Calculated properties

[DFT (PBE)] monoclinic Li2TaNbO6 in C2, No. 5, uniaxial [001] strain of -1%: mean electron mass = 1.65 electron masses
[r2SCAN meta-GGA] TaNb2VO10 in Amm2 (remark: doubtful): mean electron mass = 1.25 electron masses
[r2SCAN meta-GGA] orthorhombic zirconium silicate in Pmn2_1, No. 31 (remark: doubtful): mean electron mass = 0.93 electron masses
[DFT (PBE)] trigonal YScAlN3 in P3m1, No. 156: mean electron mass = 0.28 electron masses
[r2SCAN meta-GGA] Sr2HfSnO6 in Fm-3m: mean electron mass = 0.36 electron masses
[DFT (PBE)] GaAlAsP in Pm: mean electron mass = 0.31 electron masses
[rev-vdW-DF2] rhombohedral PbZnS2 in R-3m, No. 166, (0001) in-plane biaxial strain of -4.5%: mean electron mass = 0.18 electron masses
[DFT (PBE)] rhombohedral BiIn2GaSe6 in R3, No. 146: mean electron mass = 0.24 electron masses
[rSCAN] A-type Y2O3 in P-3m1: mean electron mass = 0.79 electron masses
[r2SCAN meta-GGA] monoclinic InGa5P3As3 in Cm, No. 8: mean electron mass = 0.11 electron masses
[revTPSS] Hf2SiN4 in Pm (remark: doubtful): mean electron mass = 0.51 electron masses
[DFT (PBE)] cubic BaSnHfTiO6 in F-43m, No. 216: mean electron mass = 0.68 electron masses